First-principles data

Calculations on the (100) surface plane of titanium oxide Ti4O5 [#87] (thickness t = 6.6 Å) with PBE yield an average nearest-neighbour interatomic distance of 1.981 angstrom, a z_max − z_min of the slab's atomic positions of 5.915 angstrom and a minimum interatomic distance of 1.900 angstrom.
Calculations on a thin film exposing the (010) face of barium tin sulfide BaSnS2 (ca. 12 Å thick, outermost barium exchanged for strontium) with PBEsol yield an average nearest-neighbour interatomic distance of 2.668 angstrom, a vertical distance between the top and bottom atoms of 8.995 angstrom and a substituent–host NN distance in the slab of 2.847 angstrom.
With PBE, we obtain for the (100) surface of BiCuSeO [P4/nmm] (4.0 Å film) an average nearest-neighbour interatomic distance of 2.248 angstrom, a z_max − z_min of the slab's atomic positions of 2.181 angstrom and a minimum interatomic distance of 2.124 angstrom.
With PBEsol, we obtain for the (010) surface of BaSrRh4Ge4 [C2/m] (4.2 Å film) an average nearest-neighbour interatomic distance of 2.540 angstrom, a z_max − z_min of the slab's atomic positions of 2.296 angstrom and a minimum interatomic distance of 2.382 angstrom.
Calculations on a sheet of TiSn2Se6 [C2/m] (2 layers) with PBE+D3(BJ) yield an average nearest-neighbour interatomic distance of 2.631 angstrom, a vertical distance between the top and bottom atoms of 9.354 angstrom and an average interlayer distance d of 5.989 angstrom.
With rev-vdW-DF2, we obtain for a sheet of FeSe [P4/nmm] (3 layers) (remark: doubtful) an average nearest-neighbour interatomic distance of 2.299 angstrom, a vertical distance between the top and bottom atoms of 13.81 angstrom and an average interlayer distance d of 5.501 angstrom.
With PBE, we obtain for a (11-20)-oriented WSiC2 surface [#160] (thickness t = 4.7 Å) an average nearest-neighbour interatomic distance of 1.879 angstrom, a z_max − z_min of the slab's atomic positions of 3.291 angstrom and a minimum interatomic distance of 1.812 angstrom.
With PBE+D3(BJ), we obtain for a sheet of WMoS3Se [Cm] (2 layers) an average nearest-neighbour interatomic distance of 2.423 angstrom, a vertical distance between the top and bottom atoms of 9.478 angstrom and an average interlayer distance d of 6.179 angstrom.
With PBE, we obtain for the (10-10) surface of GaAl5N6 [P31m] (9.4 Å film) an average nearest-neighbour interatomic distance of 1.857 angstrom, a z_max − z_min of the slab's atomic positions of 7.979 angstrom and a minimum interatomic distance of 1.792 angstrom.
With PBE, we obtain for a (100)-oriented B19 MoIr surface (thickness t = 6.7 Å) an average nearest-neighbour interatomic distance of 2.660 angstrom, a z_max − z_min of the slab's atomic positions of 4.331 angstrom and a minimum interatomic distance of 2.654 angstrom.
With r2SCAN, we obtain for the (010) surface plane of titanium niobium nitride TiNb2N3 [#63] (thickness t = 7.6 Å) an average nearest-neighbour interatomic distance of 2.122 angstrom, a z_max − z_min of the slab's atomic positions of 6.331 angstrom and a minimum interatomic distance of 2.093 angstrom.
With PBE+D3(BJ), we obtain for a two-dimensional crystal of Ga4Te2SeS [#8] (layer count 2) an average nearest-neighbour interatomic distance of 2.481 angstrom, a vertical distance between the top and bottom atoms of 13.37 angstrom and an average interlayer distance d of 8.160 angstrom.
Calculations on a (11-20)-oriented ZnSiN2 surface [#156] (thickness t = 7.6 Å) with r2SCAN yield an average nearest-neighbour interatomic distance of 1.760 angstrom, a z_max − z_min of the slab's atomic positions of 6.659 angstrom and a minimum interatomic distance of 1.626 angstrom.
With PBE, we obtain for the (100) surface of Ta6C5Si [C2/m] (9.7 Å film) an average nearest-neighbour interatomic distance of 2.171 angstrom, a z_max − z_min of the slab's atomic positions of 7.933 angstrom and a minimum interatomic distance of 2.090 angstrom.
Calculations on a (110)-oriented ordered Zr0.5Hf0.5N surface [#123] (thickness t = 11.3 Å) with PBEsol yield an average nearest-neighbour interatomic distance of 2.218 angstrom, a z_max − z_min of the slab's atomic positions of 9.244 angstrom and a minimum interatomic distance of 2.143 angstrom.
Calculations on a (10-10)-oriented wurtzite MgTe surface (thickness t = 4.0 Å) with PBE yield an average nearest-neighbour interatomic distance of 2.740 angstrom, a z_max − z_min of the slab's atomic positions of 1.972 angstrom and a minimum interatomic distance of 2.740 angstrom.
With PBE, we obtain for the (11-20) surface plane of hafnium niobium chromium nitride HfNbCrN3 [#156] (thickness t = 6.3 Å) (remark: doubtful) an average nearest-neighbour interatomic distance of 2.001 angstrom, a z_max − z_min of the slab's atomic positions of 4.715 angstrom and a minimum interatomic distance of 1.837 angstrom.
Calculations on a (100)-oriented intermetallic TaMo surface [#65] (thickness t = 6.4 Å) with PBEsol yield an average nearest-neighbour interatomic distance of 2.632 angstrom, a z_max − z_min of the slab's atomic positions of 4.682 angstrom and a minimum interatomic distance of 2.614 angstrom.
Calculations on a (001)-oriented anatase HfO2 surface (thickness t = 5.2 Å) with PBEsol yield an average nearest-neighbour interatomic distance of 2.049 angstrom, a z_max − z_min of the slab's atomic positions of 3.633 angstrom and a minimum interatomic distance of 2.040 angstrom.
Calculations on the (010) surface plane of tantalum oxide Ta2O5 [#65] (thickness t = 19.7 Å) with r2SCAN yield an average nearest-neighbour interatomic distance of 1.933 angstrom, a z_max − z_min of the slab's atomic positions of 17.56 angstrom and a minimum interatomic distance of 1.882 angstrom.
Calculations on a (100)-oriented TiTaGeSi3 surface [#5] (thickness t = 8.4 Å) with PBEsol yield an average nearest-neighbour interatomic distance of 2.564 angstrom, a z_max − z_min of the slab's atomic positions of 6.834 angstrom and a minimum interatomic distance of 2.497 angstrom.
With PBE, we obtain for the (10-11) surface plane of barium magnesium antimonide BaMg2Sb2 [#164] (thickness t = 7.4 Å) an average nearest-neighbour interatomic distance of 2.908 angstrom, a z_max − z_min of the slab's atomic positions of 6.831 angstrom and a minimum interatomic distance of 2.720 angstrom.
With PBE, we obtain for the (110) surface of In3AsP2 [P4mm] (5.6 Å film) (remark: doubtful: the k-mesh, or the interpolation on it, may be too coarse) an average nearest-neighbour interatomic distance of 2.605 angstrom, a z_max − z_min of the slab's atomic positions of 3.395 angstrom and a minimum interatomic distance of 2.375 angstrom.
Calculations on a (110)-oriented intermetallic MnFeNi surface [#107] (thickness t = 6.9 Å) with PBE (remark: not the ground state) yield an average nearest-neighbour interatomic distance of 2.407 angstrom, a z_max − z_min of the slab's atomic positions of 5.503 angstrom and a minimum interatomic distance of 2.306 angstrom.